{"formula": "Ta2Si", "sg": "I4/mcm", "case": "(101) surface, 9.7 Å film", "xc": "PBEsol", "density of states within about 0.2 eV of the Fermi level [states/eV per atom]": 0.828}
{"formula": "Hf₃VSe₈", "case": "As substitutional on Se (next to 3 Hf) in a sheet, 12.5% As", "xc": "PBEsol", "lattice constant a [Å]": 7.168, "height between the outermost atoms [Å]": 3.318, "mean distance from the doped site to its 3 nearest neighbours [Å]": 2.651}
{"formula": "L21 MnAu₂Al (110) surface", "case": "9.0 Å film", "xc": "PW91", "remark": "doubtful: it includes the strain energy of another functional's geometry", "surface energy [J/m²]": 1.2}
{"formula": "monoclinic CdZn₃Te₄", "sg": "Pm, monoclinic", "xc": "PET-OMAD-S (machine-learned potential)", "volume [Å³ per atom]": 29}
{"formula": "rhombohedral Ga₂AsSb", "sg": "R3m, rhombohedral", "case": "Sn substitutional on Sb (site 2 of 2), 1 in 8", "xc": "PET-OMat-S (machine-learned potential)", "substitution energy [eV]": 0.6}
{"formula": "GaAl4P4As", "sg": "Cm", "case": "(010) surface, 7.9 Å film", "xc": "PBE", "electron affinity [eV]": 4.3}
{"formula": "HfTi", "sg": "C2", "case": "(100) surface, 14.4 Å film", "xc": "PBEsol", "work function [eV]": 3.7}
{"formula": "cubic GdO (gadolinium(II) oxide)", "sg": "F-43m, cubic", "case": "(110)-oriented surface, 7.6 Å film", "xc": "r2SCAN", "remark": "not the ground state; doubtful: it includes the strain energy of another functional's geometry", "surface energy [J/m²]": 0.8}